fluorine substituting for oxygen in amorphous InGaZnO$_4$ generated with a cooling rate of 270 K/ps, at an O site originally bonded to Ga at 1.88 Å, Ga at 1.91 Å, Zn at 2.09 Å, In at 2.28 Å, Fermi level at the conduction band minimum, against ½F2 and ½O2 | DFT-HSE06 (remark: a learned potential made the glass; not checked against measurements; one site in one model; may include the glass's own relaxation) | charged-state formation energy (q = +1): -0.58 eV
O vacancy near the nitrided SiO$_2$/4H-SiC interface (polar faces), 5.5 Å into the amorphous SiO2 from interface 1, the Si face, (0001), of 4H-SiC against nitrided SiO2, at a site bonded to 2 Si, Fermi level at the VBM of 4H-SiC, against O2 molecules | DFT-r2SCAN (remark: one site in one model; not checked against measurements) | ΔH$_f$ (q = 0): 5.94 eV
Cl_i in a-In-Zn-O (In:Zn = 2:1), at a site where it rests at charge -1 as a chloride ion, with Cl bonded to In at 2.60 Å, In at 2.81 Å, In at 2.86 Å, In at 2.86 Å, Fermi level at the conduction band minimum, against ½Cl2 | DFT-HSE06 (remark: a learned potential made the glass; not checked against measurements; one site in one model) | charged-state formation energy (q = -1): -0.69 eV
Ni(PF$_3$)$_3$/NiSi(010) (Ni/Si-terminated, axis convention b < a < c) | optB88-vdW//rev-vdW-DF2 (remark: the same calculation in rev-vdW-DF2 missed its lab check; the surface itself rearranges) | formation energy (reference phases: Ni(s), HF(g), PH$_3$(g), H$_2$(g)): -7.47 eV
atomic carbon adsorbed on IrAl(110) exposing both Al and Ir atoms | r2SCAN+rVV10//rev-vdW-DF2 (remark: the same calculation in rev-vdW-DF2 missed its lab check) | formation energy (reference species: CH$_4$(g), H$_2$(g)): 2.56 eV
self-trapped holes (a peroxide at charge +2) in amorphous In-Ga-Zn oxide (In:Ga:Zn = 10:1:1), on atoms within a few Å of an O site at the top of the valence band, originally bonded to Ga at 1.90 Å, Zn at 2.07 Å, In at 2.20 Å, In at 2.27 Å, Fermi level at the conduction band minimum, against the perfect film | HISS (remark: a learned potential made the glass; not checked against measurements, and a related check on crystals missed; a single hole may be bound too weakly; one site in one model) | charged-state formation energy (q = +1): 2.01 eV
cyclo[CH(SiCl)CHCHCHCH] adsorbate on IrSi(011) with Si termination (axes b < a < c) | r2SCAN+rVV10//rev-vdW-DF2 (remark: the same calculation in rev-vdW-DF2 missed its lab check) | formation energy (gas-phase reference states: HCl, SiH$_4$, CH$_4$, H$_2$): 2.93 eV
SiH$_3$/CoSi$_2$(111) (Si termination, CO precoverage 3.6 nm⁻²), 1.12 nm² cell | RPBE//rev-vdW-DF2 (remark: the same calculation in rev-vdW-DF2 missed its lab check on clean surfaces) | formation energy (reference species: SiH$_4$(g), H$_2$(g)): -0.05 eV | shift in adsorption energy vs. the clean surface (positive if weaker): 0.41 eV
HCOO adsorbed on the Mo (110) facet | r2SCAN+rVV10//rev-vdW-DF2 (remark: the same calculation in rev-vdW-DF2 missed its lab check) | formation energy relative to H$_2$O(g), CH$_4$(g) and H$_2$(g): -0.11 eV
TiHN adsorbed on N/Ti-terminated TiN(100) | optB88-vdW//rev-vdW-DF2 (remark: the same calculation in rev-vdW-DF2 missed its lab check) | formation energy with Ti(s), NH$_3$(g) and H$_2$(g) as reference states: 0.04 eV
O-vacancy defect near the interface between Al$_2$O$_3$ and Al$_{0.25}$Ga$_{0.75}$N(0001), 3.2 Å into the amorphous Al2O3 from interface 2, the N face, (000-1), of Al0.25Ga0.75N against Al2O3, at a site bonded to 3 Al, Fermi level at the VBM of Al0.25Ga0.75N, against O2 molecules | DFT-HSE06 (remark: one site in one model; includes a wider rearrangement of the stack; not converged with the cell's size; a lower structure may be missing; not checked against measurements) | ΔH$_f$ (q = +2): 0.21 eV
Co(C$_2$H$_4$)Cl on the mixed aluminum/cobalt-terminated CoAl (110) surface | optB88-vdW//rev-vdW-DF2 (remark: the same calculation in rev-vdW-DF2 missed its lab check) | formation energy (reference phases: Co(s), CH$_4$(g), HCl(g), H$_2$(g)): 0.81 eV
atomic O adsorbed on Al-terminated θ-CuAl2(001) precovered with 13.7 O per nm², 1.46 nm² cell | rev-vdW-DF2 (remark: this method missed its lab check on clean surfaces; the surface itself rearranges; the layer rearranges into a higher form than its reference, and a lower one may exist; the layer has a lower arrangement that the search missed; may include a further rebuilding of the surface) | formation energy (reference species: H$_2$O(g), H$_2$(g)): -1.76 eV | shift in adsorption energy vs. the clean surface (positive if weaker): 0.35 eV
substitutional hydrogen on an oxygen site, H_O, in amorphous indium gallium zinc oxide (In:Ga:Zn = 1:1:4), mean over sites, Fermi level at the conduction band minimum, against ½O2 and ½H2 | HISS (remark: a learned potential made the glass; not checked against measurements; some of its traps are shallow in r2SCAN, and may ionise in a larger cell) | charged-state formation energy (q = -1): 4.64 eV
N_O defect in a-In-Ga-O (In/Ga = 1/2), at an O site originally bonded to Ga at 1.78 Å, In at 2.05 Å, In at 2.12 Å, Fermi level at the conduction band minimum, against ½N2 and ½O2 | HSE06 (relaxed in HSE06) (remark: a learned potential made the glass; not checked against measurements, and a related check on crystals missed; one site in one model; includes a lasting rearrangement of the glass) | charged-state formation energy (q = +1): 6.72 eV
atomic Co adsorbed on Co/Si-terminated CoSi(100) precovered with 8.5 SiCl per nm², 1.17 nm² cell | rev-vdW-DF2 (remark: this method missed its lab check on clean surfaces; the layer rearranges into a higher form than its reference, and a lower one may exist; the search may have missed a lower arrangement of the layer) | formation energy against Co(s): -0.80 eV | shift in adsorption energy vs. the clean surface (positive if weaker): -1.92 eV
F on O's site in amorphous In-Ga oxide (In:Ga = 1:5), mean over sites, Fermi level at the conduction band minimum, against ½F2 and ½O2 | DD-PBE0 (remark: a learned potential made the glass; not checked against measurements; some of its traps are shallow in r2SCAN, and may ionise in a larger cell) | charged-state formation energy (q = -1): 0.22 eV
an N vacancy near the interface of Si2N2O on Si(001), 0.7 Å into the amorphous Si2N2O from interface 2, at a site bonded to 3 Si, Fermi level at the VBM of Si, against N2 molecules | HISS (remark: one site in one model; the defect moves or rebonds away from this site; not checked against measurements) | ΔH$_f$ (q = +1): 0.70 eV | ΔH$_f$ (q = 0): 2.21 eV | ΔH$_f$ (q = -1): 3.58 eV
CH$_3$C on Si-terminated hexagonal MoSi$_2$(10$\bar{1}$1) | r2SCAN+rVV10//rev-vdW-DF2 (remark: the same calculation in rev-vdW-DF2 missed its lab check) | formation energy (reference species: CH$_4$(g), H$_2$(g)): 1.74 eV
Mo(NH$_3$)(CO) adsorbed on the Mo/N-terminated (001) surface of β-Mo$_2$N | rev-vdW-DF2 (remark: this method missed its lab check) | ΔE$_f$ (vs. Mo(s), CH$_4$(g), H$_2$O(g), NH$_3$(g), H$_2$(g)): 1.24 eV
one N atom replacing one O atom in amorphous In-Ga-Zn oxide (In:Ga:Zn atomic ratio 5:1:6), at an O site originally bonded to Zn at 2.02 Å, Zn at 2.03 Å, In at 2.17 Å, In at 2.19 Å, Fermi level at the conduction band minimum, against ½N2 and ½O2 | HSE06 (relaxed in HSE06) (remark: a learned potential made the glass; not checked against measurements, and a related check on crystals missed; one site in one model) | charged-state formation energy (q = +1): 5.13 eV | charged-state formation energy (q = 0): 4.70 eV | charged-state formation energy (q = -1): 4.32 eV
interstitial O near the interface of amorphous HfO2 on amorphous InGaZnO4, 3.9 Å into the amorphous HfO2 from interface 1, bonded to 3 Hf + 1 O at charge +2, bonded to 3 Hf at charge -2, Fermi level at the VBM of amorphous InGaZnO4, against O2 molecules | HISS (remark: one site in one model; not checked against measurements) | ΔH$_f$ (q = +1): -2.11 eV
PF$_2$ adsorbed on the Rh (211) facet | optB88-vdW//rev-vdW-DF2 (remark: the same calculation in rev-vdW-DF2 missed its lab check) | formation energy relative to HF(g), PH$_3$(g) and H$_2$(g): -3.02 eV
CH$_3$N(CH$_2$)CH$_3$ adsorbate on Ni-terminated δ-Ni$_2$Si(100) (lattice axes b < a < c) | rev-vdW-DF2 (remark: this method missed its lab check) | formation energy relative to CH$_4$(g), NH$_3$(g) and H$_2$(g): 1.88 eV
H_i near the a-Al$_2$O$_3$/a-InGaZnO$_4$ interface, 5.2 Å into the amorphous Al2O3 from interface 2, bonded to 1 O at charge +1, bonded to 3 Al at charge -1, Fermi level at the VBM of amorphous InGaZnO4, against H2 molecules | DFT-r2SCAN (remark: one site in one model; not checked against measurements) | ΔH$_f$ (q = +1): -2.10 eV | ΔH$_f$ (q = 0): 2.37 eV
BOH adsorbed on the W (110) facet | optB88-vdW//rev-vdW-DF2 (remark: the same calculation in rev-vdW-DF2 missed its lab check) | formation energy relative to BH$_3$(g), H$_2$O(g) and H$_2$(g): -2.51 eV
CCHCHCHC(C)CHC adsorbed on Ru(0001) | optB88-vdW//rev-vdW-DF2 (remark: the same calculation in rev-vdW-DF2 missed its lab check) | formation energy (reference species: CH$_4$(g), H$_2$(g)): 7.54 eV
oxygen interstitial (O_i) in a-In-Ga-Zn-O with In:Ga:Zn = 1:1:2, at a site where it rests at charge 0 as a peroxide ion, with O bonded to Zn at 2.01 Å, In at 2.17 Å, and O bonded to Zn at 1.97 Å, In at 2.29 Å, Fermi level at the conduction band minimum, against ½O2 | DFT-HSE06 (remark: a learned potential made the glass; not checked against measurements, and a related check on crystals missed; one site in one model) | charged-state formation energy (q = 0): 0.55 eV
H interstitial defect in the vicinity of the orthorhombic Hf$_{0.5}$Zr$_{0.5}$O$_2$(100)/a-SiO$_2$ interface, 2.8 Å into the amorphous SiO2 from interface 2, bonded to 1 O at charge +1, bonded to 1 Si + 1 Zr at charge -1, Fermi level at the VBM of orthorhombic Hf0.5Zr0.5O2, against H2 molecules | DFT-r2SCAN (remark: one site in one model; not checked against measurements) | ΔH$_f$ (q = 0): 2.24 eV
CCHC(CHC)CHC adsorbed on the Ni (111) facet | r2SCAN+rVV10//rev-vdW-DF2 (remark: the same calculation in rev-vdW-DF2 missed its lab check) | formation energy (reference species: CH$_4$(g), H$_2$(g)): 9.72 eV
molecular O$_2$ interstitial defect in amorphous InZnO (In/Zn = 1/5), at a site beside a void where it rests at charge 0 as a triplet O2 molecule, with O bonded to no metal, and O bonded to Zn at 2.34 Å, Fermi level at the conduction band minimum, against O2 gas | DD-PBE0 (remark: a learned potential made the glass; not checked against measurements, and a related check on crystals missed; without dispersion; one site in one model; includes a lasting rearrangement of the glass) | charged-state formation energy (q = 0): 1.38 eV | charged-state formation energy (q = -1): -0.05 eV | charged-state formation energy (q = -2): 0.06 eV
SiI$_2$CH$_3$ on the Si-terminated (10$\bar{1}$2) surface of TaSi$_2$ | RPBE//rev-vdW-DF2 (remark: the same calculation in rev-vdW-DF2 missed its lab check) | formation energy (gas-phase reference states: CH$_4$, SiH$_4$, HI, H$_2$): -1.10 eV